{"compound": "Cl-loss channel forming TiCl3⁻ in DEA to gaseous TiCl4", "method": "PBE0-D3(BJ)//ωB97X-D3(BJ)", "remark": "not checked against measurements", "Eth (thermochemical, 0 K) [eV]": 1.76}
{"compound": "diamond cubic elemental silicon", "space_group": "Fd-3m", "system": "substitutional silver neighboring the hydrogen interstitial (Ag_Si–H_i), charge +1, spin 1/2, about C1 symmetry, nucleus: Si with 4 Si at 2.33 to 2.36 Å, 6.14 Å from the atom with the most spin", "method": "PBEsol on HSE06 geometries", "integrated spin magnetization in the atom's Voronoi volume [electrons]": 0.032}
{"compound": "bare W(110)", "system": "MoO2Cl2 adsorbed on a full inhibitor layer of butanal (bound by butanal → C4H7O* + ½ H2; 4.0 per nm²), less one molecule per cell,, 1.48 nm² cell", "method": "optB88-vdW//r²SCAN+rVV10", "remark": "not checked against measurements", "molecular adsorption energy (negative if bound) [eV]": -3.75}
{"compound": "Ag grown pseudomorphically on Ir(100)", "method": "RPBE", "remark": "the same calculation in r2SCAN+rVV10 missed its lab check on wetting", "per-atom energy of deposited monolayer 1 relative to the unstrained bulk metal (negative if the film wets the substrate) [eV]": -0.45, "formation energy per atom of monolayer 2 relative to the unstrained bulk metal [eV]": 0.03, "formation energy per atom of monolayer 3 relative to the unstrained bulk metal [eV]": 0.07, "Δγ = (EML/sub − E_sub − N E_bulk)/A [J/m^2]": -0.95, "energy released per atom on forming the first monolayer from free gas-phase atoms (positive if exothermic) [eV]": 2.47, "energy per film atom to move the first monolayer from on top of the substrate to just below its top layer [eV]": 1.57}
{"compound": "subsurface N_i beneath Ni/Si-terminated NiSi(111)", "system": "axes b < a < c, the most weakly bound atom of an adsorbed layer of 5.2 N atoms/nm² (4 per cell), with the others left on the surface, most stable site up to 2.15 Å deep", "method": "RPBE on rescaled rev-vdW-DF2 geometries", "remark": "the same calculation in rev-vdW-DF2 missed its lab check on pure metals; the layer reconstructs the surface, and other reconstructions may be lower", "energy relative to the N adatom [eV]": 1.63}
{"compound": "crystalline Si3Ge (P-4m2) with 7.5×10²⁰ cm⁻³ of Bi impurities at 2.08% Si-site occupancy", "system": "ordered alloy, periodic array of neutral dopants, site beside 2 Si and 2 Ge, at the undoped r2SCAN lattice, site symmetry mm2, no spin-orbit coupling", "method": "TASK on r²SCAN geometries", "remark": "the same calculation in HSE06 missed its lab check; another form is close in energy, and other methods may prefer it; the sampled k-points may miss some valleys", "m*e,opt of the undoped host at matched carrier density with jellium compensation [mₑ]": 0.432, "Drude plasma frequency of the pristine host with the same electron concentration and a uniform compensating background [eV]": 1.55}
{"compound": "hafnium silicon selenide (HfSiSe)", "space_group": "P4/nmm", "system": "geometry optimized at the r²SCAN level", "method": "HSE06 + Boltzmann transport with a constant relaxation time", "remark": "the same calculation in r2SCAN missed its lab check on Hall coefficients for a constant mean free path; so anisotropic that a polycrystal's value can lie far from the mean", "ordinary low-field Hall coefficient RH for B ∥ a at 295 K (negative for electrons) [×10⁻¹⁰ m³/C]": -13.6, "weak-field ordinary Hall constant at 295 K for a c-axis field (positive if hole-like) [×10⁻¹⁰ m³/C]": 3.21, "ordinary ⟨RH⟩ (295 K, B → 0, orientation average) [×10⁻¹⁰ m³/C]": -7.97}
{"compound": "Mo(PF3)2 on Si-terminated hexagonal MoSi2(10-11)", "method": "rev-vdW-DF2", "remark": "this method missed its lab check", "E_f (vs. Mo(s), HF(g), PH3(g), H2(g)) [eV]": -4.53}
{"compound": "a free-standing (010) film of 6 cation layers cut from monoclinic (P21/c) Hf0.5Zr0.5O2", "system": "Hf and Zr in alternate planes, in-plane lattice relaxed, with areas as cut, bare", "method": "HSE06 on r²SCAN+rVV10 geometries", "remark": "not checked against measurements; the k-mesh can miss a band edge", "E_vac − E_CBM(bulk) at the surface with the higher vacuum level [eV]": 3.55, "bulk-based EA of the surface with the lower E_vac [eV]": 3.52}
{"compound": "zircon-type hafnium orthosilicate", "system": "copper interstitial (Cu_i), in the lowest-energy configuration along its migration path", "method": "DFT (r2SCAN)", "remark": "not checked against measurements", "relaxation volume at charge +2, Fermi level at the top of the valence band [Å^3]": 8.1, "relaxation volume ΔV_rel of the +2 charge state, Fermi energy at the conduction band edge [Å^3]": 16.1}
{"compound": "a-Ga-Zn-O (cation ratio Ga:Zn = 1:1)", "system": "Zn atom (bonded to 4 O; 2.57 Å from the defect) at interstitial H (charge -1; as a hydroxyl; nearest metals Zn at 2.5 Å, Ga at 2.6 Å, Zn at 2.6 Å, Zn at 2.6 Å and Zn at 2.6 Å)", "method": "DFT (r2SCAN)", "remark": "such values missed their lab check; a learned potential made the glass; it may ionize in a larger cell; metals trap two of the electrons, and in HSE06 such forms are almost never as stable as charge +1; includes a lasting rearrangement of the glass", "⁶⁷Zn C_Q [MHz]": -37.9, "EFG asymmetry parameter η": 0.42}
{"compound": "In2O3(111) (bixbyite, Ia-3, fluorinated surface, 3.4 F/nm²)", "system": "reaction In* + 3 F* + pyridine(g) → In vacancy + InF3(py)(g) (py = pyridine) at a top In atom (originally bonded to 3 O and 3 F), 1.78 nm² slab cell", "method": "ωB97M-V//r²SCAN+rVV10", "remark": "not checked against measurements", "ΔE_rxn per atom removed (overall reaction) [eV]": 5.03}
{"compound": "solid Ga(C10H18NO2)2Cl (C10H18NO2 has SMILES CCOCCCN=C(C)C=C(C)[O-])", "system": "molecular solid, space group: P21/c, formula units per primitive cell: 4", "method": "PBE0-D4//rev-vdW-DF2", "remark": "the same calculation in rev-vdW-DF2 missed its lab check on differences between like compounds", "sublimation energy at 0 K without ZPE [kJ mol⁻¹]": 157.4, "enthalpy of sublimation at 298 K, estimated as the static sublimation energy minus 2RT [kJ mol⁻¹]": 152.4, "DFT-D4 dispersion term in the electronic sublimation energy [kJ mol⁻¹]": 169.3}
{"compound": "dissociative ionization of gaseous CuBr2 into CuBr + Br⁺ + 2 e⁻ by electron impact", "method": "ωB97M-V//ωB97X-D3(BJ)", "remark": "not checked against measurements; the double hybrid and the other functionals disagree", "Eth (thermochemical, 0 K) [eV]": 13.68}
{"compound": "reaction MoO2(acac)2* → MoO2(acac)* + acac* on Mo(111)", "system": "acac: acetylacetonate", "method": "optB88-vdW//rev-vdW-DF2", "remark": "the same calculation in rev-vdW-DF2 missed its lab check; no saddle, as the path falls straight to the products", "ΔE_max of the proposed path vs. adsorbed reactant [eV]": 0.05, "E_max(proposed path) − E(gas-phase reactant) [eV]": -6.70}
{"compound": "clean TiN(100)", "system": "reaction [C4H9S]* + Ru(EtCp)2 → EtCp* + [C4H9S]Ru(EtCp) (Ru(EtCp)2 = bis(ethylcyclopentadienyl)ruthenium) at a full inhibitor layer of butanethiol (bound by BuSH → C4H9S* + ½ H2; 5.6 per nm²), in-plane cell area 1.78 nm²", "method": "optB88-vdW//r²SCAN+rVV10", "remark": "not checked against measurements; from a constrained structure, not a true saddle; its electronic state is in doubt; the reference layer relaxed to a lower form", "activation energy from the adsorbed state [eV]": 7.81}
{"compound": "single-silanol-terminated (101) surface of α-cristobalite SiO2 with a hydroxyl density of 4.9 nm⁻²", "system": "etch step (*O)3Si(NH2) + HCl(g) → (*O)2SiCl(NH2) + *OH (HCl breaking the Si-O back bond), A_cell = 1.63 nm²", "method": "transition-state theory on RPBE//r²SCAN+rVV10", "remark": "r2SCAN+rVV10 missed its lab check on barriers", "log10 of the reaction rate per free site in s⁻¹ from the gas phase at 1 Torr and 25 °C": -27.2, "log10 of the reaction rate per free site in s⁻¹ from the gas phase at 1 Torr and 250 °C": -14.7, "log10 of the reaction rate per free site in s⁻¹ from the gas phase at 1 Torr and 600 °C": -7.9}
{"compound": "2H-stacked MoS2 (P63/mmc) in which arsenic substitutes for 2.08% of the sulfur atoms (impurity density 7.7×10²⁰ cm⁻³)", "system": "bulk layered compound, periodic impurities in the neutral charge state, lattice vectors from r2SCAN+rVV10 before doping, SOC off", "method": "HSE06 on r²SCAN+rVV10 geometries", "remark": "not checked against measurements", "hole Fermi energy measured down from the top of the valence band [eV]": 0.403, "EC − EF [eV]": 1.768}
{"compound": "ditantalum carbide (Ta2C)", "space_group": "P-3m1", "system": "solute Mo atoms, element-rich limits at μi = μi(pure element) or where a vacancy formation energy reaches zero, other compounds neglected", "method": "PBEsol on r²SCAN geometries", "remark": "the same calculation in r2SCAN missed its lab check", "Ta-rich equilibrium activation enthalpy of diffusion via V_Ta, with its most stable site as the zero of energy [eV]": 8.95, "equilibrium activation energy for diffusion by the Ta vacancy mechanism, relative to its most stable site (C-rich limit) [eV]": 7.95}
{"compound": "layered hexagonal (held flat) Al0.75Sc0.25N with La on 8.33% of the cation sites", "system": "stress-free, one quasi-random Al32Sc12La4N48 cell", "method": "r²SCAN+rVV10", "effective coordination of Al atoms": 4.3, "mean interatomic distance from Al to its bonded neighbors [Å]": 1.972, "effective coordination of La atoms": 4.8, "mean interatomic distance from La to its bonded neighbors [Å]": 2.343, "effective coordination of Sc atoms": 4.7, "mean interatomic distance from Sc to its bonded neighbors [Å]": 2.120}
{"compound": "Zr adatom on a free-standing 1H-NbS2 monolayer with a V_S2 column vacancy (top and bottom S of the same column missing)", "system": "at the saddle point for penetration through the sheet", "method": "rev-vdW-DF2", "perpendicular distance from the mid-plane of the sheet [Å]": 0.55, "QTAIM charge of Zr [e]": 1.41, "local magnetic moment on the Zr atom from Hirshfeld partitioning [Bohr magnetons]": 0.00, "spin moment of the whole cell (N↑ − N↓) [Bohr magnetons]": 0, "shortest Zr-S distance [Å]": 2.49, "shortest Zr-Nb distance [Å]": 2.75}
{"compound": "cubic boron monoarsenide", "space_group": "F-43m", "system": "fluorine replacing arsenic (F_As), charge q = 0, with off-site relaxation of F", "method": "HSE06 (partly with r²SCAN force constants) + T-matrix and Boltzmann transport", "remark": "the same calculation in r2SCAN missed its lab check; from a small supercell, whose images affect the defect strongly", "κL at 300 K with 1 × 10¹⁷ defects/cm³ [W m-1 K-1]": 1560, "lattice thermal conductivity κL (300 K, 1e18 defects/cm³) [W m-1 K-1]": 1170, "phonon thermal conductivity at 300 K and a defect density of 1 × 10¹⁹ cm⁻³ [W m-1 K-1]": 395, "kph (300 K, defect conc. 1e20 cm⁻³) [W m-1 K-1]": 99.7}
{"compound": "anatase TiO2 with 1 Zr for Ti in 8 formula units", "system": "(101) film at -2% biaxial strain, space group Cm", "method": "r²SCAN+rVV10", "remark": "not checked against measurements", "Zr-site ECoN": 5.9, "max. Zr displacement from ideal site [Å]": 0.09, "max. O displacement from ideal site [Å]": 0.20}
{"compound": "the reaction cyclo[CCCHCHCCCHCH]* → CHCHCCCHCHCC* on Al/Ir-terminated IrAl(110)", "method": "RPBE//rev-vdW-DF2", "remark": "not checked against measurements", "ΔE of reaction with adsorbates at infinite separation [eV]": -0.01}